Calculated properties

Compound, Symmetry, Case, Functional, Adsorption energy of whole H2O in r2SCAN [eV]
ScTaN2, P63/mmc, (11-20)-oriented surface, DFT-r2SCAN, -1.20
Ti3RhN, Cmcm, (130)-oriented surface, DFT-r2SCAN, -0.95